DFT results

Calculations on a Si dangling bond (backed by three Si, a centre of the Pb family) (charge +1; 1.5 Å into the Si from the interface; nearest its centre are Si at 0.0 Å, Si at 2.3 Å and Si at 2.3 Å) in a stack of atomistic model 2 of SiO2 on the (111) surface of silicon with PBEsol on HSE06 geometries (remark: atoms' shifts narrowly missed their lab check; one small model of the interface) yield an initial-state Si 2p binding-energy shift caused by the defect (one atom 0.0 Å from the defect's centre) of 1.37 eV, an initial-state Si 2p binding-energy shift caused by the defect (mean over 2 atoms 2.3 Å from the defect's centre, the lower in value of 2 sorts there) of 0.58 eV, an initial-state Si 2p binding-energy shift caused by the defect (one atom 2.3 Å from the defect's centre, the higher in value of 2 sorts there) of 0.63 eV, an initial-state Si 2p binding-energy shift caused by the defect (mean over 2 atoms 3.4 Å from the defect's centre) of 0.46 eV, an initial-state Si 2p binding-energy shift caused by the defect (one atom 3.5 Å from the defect's centre) of 0.50 eV and an initial-state Si 2p binding-energy shift caused by the defect (one atom 3.8 Å from the defect's centre) of 0.38 eV.
With PBEsol on HSE06 geometries, we obtain for an O vacancy with added 2 H (charge +2; 1.4 Å into the amorphous HfO2 from the interface; nearest its centre are Hf at 1.8 Å, O at 2.0 Å and Si at 2.1 Å) in a stack of HfO2 on Si(001) (remark: atoms' shifts narrowly missed their lab check; one small model of the interface; the passivant doesn't stay bonded at the defect) an initial-state Si 2p binding-energy shift caused by the defect (one atom 4.3 Å from the defect's centre) of 0.11 eV, an initial-state Hf 4f binding-energy shift caused by the defect (one atom 4.7 Å from the defect's centre) of 0.13 eV, an initial-state O 1s binding-energy shift caused by the defect (mean over 2 atoms 4.8 Å from the defect's centre) of 0.50 eV, an initial-state O 1s binding-energy shift caused by the defect (one atom 5.1 Å from the defect's centre) of 0.43 eV and an initial-state Hf 4f binding-energy shift caused by the defect (one atom 5.2 Å from the defect's centre) of 0.44 eV.
With PBEsol on HSE06 geometries, we obtain for a Si dangling bond (backed by three C) with added SH (charge +1; spin moment 1 μB; 0.7 Å into the amorphous SiO2 from the interface at the Si face (0001) of 4H-SiC; nearest its centre are S at 0.8 Å, H at 1.3 Å and Si at 1.7 Å) in a stack of SiO2 on the polar faces of 4H-SiC (remark: atoms' shifts narrowly missed their lab check; one small model of the interface) an initial-state Si 2p binding-energy shift caused by the defect (one atom 4.6 Å from the defect's centre) of 0.51 eV.